Simulation summary

[derived from the RPA on formation and cohesion (on PBEsol's orbitals)] CsCl-type YTl (Pm-3m): RPA formation energy of the compound per Tl atom = -0.90 eV
[r²SCAN] MnNiSi (F-43m): density = 5.81 g/cc, cohesive energy (E_coh) = 4.51 eV/atom, density of states at the Fermi level = 0.44 per eV per atom
[r²SCAN] LaBiIrO6 (P-1): largest atom-resolved magnetic moment = 0.99 μB, Js = 0.00 T, min(E_non-FM) − EFM = -80 meV per magnetic atom
[r2SCAN+rVV10] KNaSb2S4 (P1): enthalpy of formation = -0.79 eV/atom
[r²SCAN] Li2IrSn (F-43m): atomic volume = 15.2 Å^3/atom
[HSE06] CsKAgSb (P2_1/m): calculated Eg^dir = 1.63 eV
[PBE] Li5Ti4Ni5Al6 (I-4m2): density = 4.33 g/cc, signed distance to the hull of all other phases (positive above) = 10 meV per atom, cohesive energy (E_coh) = 4.13 eV/atom, density of states at the Fermi level = 0.14 per eV per atom
[PBE] EuRhB (I4/mmm): density = 7.27 g/cc, signed distance to the hull of all other phases (positive above) = 176 meV per atom, cohesive energy (E_coh) = 5.01 eV/atom, density of states at the Fermi level = 0.88 per eV per atom
[r²SCAN] Ba3Pb5 (Cmcm): enthalpy of formation = -0.68 eV/atom
[r²SCAN] fluorite-type manganese(II) fluoride: enthalpy of formation = -2.86 eV/atom; vs expt.: MnF2 (P42/mnm): formation enthalpy -189 kcal/mol (single crystal, 298 K)
[HSE06] lithium bicarbonate (Cc): atomic volume = 9.6 Å^3/atom
[r2SCAN+rVV10] HgNi(CN)2 (C2): magnetization M = 0.00 μ_B/atom
[r²SCAN] CsTaCl6 (P42/mcm): density = 3.10 g/cc, signed distance to the hull of all other phases (positive above) = 50 meV per atom, cohesive energy (E_coh) = 3.86 eV/atom
[PBE] CaTiF5 (C2/c): largest atom-resolved magnetic moment = 0.68 μB, Js = 0.11 T, min(E_non-FM) − EFM = 0.0 meV per magnetic atom
[PBE] Si7B (I-42m): bulk modulus B0 = 97 GPa
[r²SCAN] KPdF3 (Pm-3m): largest atom-resolved magnetic moment = 1.21 μB, Js = 0.00 T, min(E_non-FM) − EFM = -370 meV per magnetic atom